Computed values

HSE06 predicts that a neutral S vacancy (VS) (site 4 of 4) in SnGeSSe in Pm, No. 6 (32-atom supercell) has a computed widest gap in the density of states around EF of 0.616 eV and a computed electronic gap between occupied and empty levels of 0.616 eV. As measured, undoped Mg3Pb3P2TeO14 (trigonal, P321) has a band gap of 4.96 eV. HSE06 predicts that Ti substituting for P in Mg3Pb3P2TeO14 in P321 (1 in 4) has a computed widest gap in the density of states around EF of 3.373 eV, a computed electronic gap between occupied and empty levels of 1.196 eV, a total spin moment per cell of 1 Bohr magnetons and a largest atomic spin magnetic moment of 0.222 Bohr magnetons. r2SCAN+rVV10 predicts that a substitutional Ga impurity at the Zn site (GaZn) (site 4 of 4) in HgZn2Te3 in Pm, No. 6 (1 of 8 replaced) (remark: doubtful) has a computed widest gap in the density of states around EF of 0.431 eV. HSE06 predicts that a neutral Ga interstitial in InGaAl3P5 in Cm (30-atom cell) has a computed widest gap in the density of states around EF of 1.553 eV and a computed electronic gap between occupied and empty levels of 0.000 eV.